DFT results

## CoCu₃ in Cmmm
PET-OMat-S (machine-learned potential) results
V/N: 11.5 Å3/atom

## CaAg₆Ge₂ in P4/mmm
HSE06 results
V/N: 19.5 Å3/atom

## NbMo₅ in P-3m1
PET-OMAD-S (machine-learned potential) results
V/N: 15.6 Å3/atom

## LaNiAl in C2/m
HISS+SOC results
V/N: 20.9 Å3/atom

## GaSc7N8 in R-3m
GGA-PBEsol results
V/N: 11.0 Å3/atom

## Na₂SrSiSe₄ in I-42m
r²SCAN results
V/N: 27.0 Å3/atom

## Na₅AgAs₂S₈ in Pm
r²SCAN results
V/N: 25.7 Å3/atom

## anti-CdI2-type Ti₂O in P-3m1, -3% uniaxial strain parallel to [1-100]
MS0 results
V/N: 12.0 Å3/atom